DFT results

compound, case, functional, remark, result
slab of Ge(110) whose top-layer atoms are each capped with one H, "etch step (*Ge)(*GeH)GeI2 + HI(g) → (*Ge)GeI3 + *GeH2 (HI breaking the Ge-Ge chain bond; once the site has reacted with 1 HI), 1.36 nm² supercell", r2SCAN+rVV10, not checked against measurements, adsorption energy ΔE_ads of the unreacted species (more negative = more strongly bound) -0.26 eV
α-cristobalite SiO2(101) with a single-silanol surface concentration of 4.9 × 10¹⁴ cm⁻², "reaction O-Sc(C5H5)2* + H2O → O-Sc(C5H5)(OH)* + CpH (co-reactant's ligand exchange; following O-H* + ScCp3 → O-Sc(C5H5)2* + CpH; the grafted Sc is bonded to one O and one OH of the surface), 1.63 nm² surface cell", RPBE//r2SCAN+rVV10, not checked against measurements; includes a rearrangement of the surface, binding energy of the reactant to the surface (negative if bound) -0.89 eV
"β-Si3N4 (0001) surface with NH2 and NH densities of 6.0 and 6.0 nm⁻², respectively", "reaction Co(CO)3(NO) → Co(CO)2(NO)* + CO (neutral ligand's displacement), surface cell area 1.50 nm²", r2SCAN+rVV10, not checked against measurements, E_ads of the unreacted molecule (negative = bound) -0.43 eV; E(separated products) − E(separated reactants) 0.30 eV; reaction energy excluding product desorption (separated reactants to adsorbed products) 0.04 eV; ΔE_des of the gaseous product 0.26 eV
chlorine-treated α-Al2O3(0001) carrying 5.1 terminal Cl/nm² and 5.1 bridging OH/nm², "reaction O-H* + Ta(NMe2)5 → O-Ta(NMe2)4* + HNMe2 (first ligand exchange), surface cell area 1.37 nm²", r2SCAN+rVV10, not checked against measurements, "E_ads of the unreacted molecule (negative = bound) -0.55 eV; energy of reaction from isolated reactants to isolated products, at the best site identified 0.49 eV"
bare monoclinic-phase HfO2(-111), "reaction TiCl4 → TiCl3* + Cl* (dissociative adsorption), 1.31 nm² surface cell", HSE06-D3(BJ)//r2SCAN+rVV10, not checked against measurements, binding energy of the reactant to the surface (negative if bound) -3.39 eV; reaction energy ΔE (separated reactants → product) -3.31 eV; ΔEr (separated reactants → product) at the best site found -3.36 eV
slab of Si(111) whose top-layer atoms are each capped with one Br, "etch step (*Si)3SiBr + H2O(g) → (*Si)2SiBr(OH) + *SiH (H2O breaking the Si-Si back bond), 1.15 nm² supercell", rev-vdW-DF2//r2SCAN+rVV10, not checked against measurements, adsorption energy ΔE_ads of the unreacted species (more negative = more strongly bound) -0.15 eV